Crystal; Space group; Functional; Remark; Energy of mixing from Sn4S5Se3 and Sn4S5Te3 in the Pm structure [meV/atom]
monoclinic S5Se2Sn4Te; Pm; r2SCAN+rVV10; doubtful: it includes the strain energy of another functional's geometry; 2.853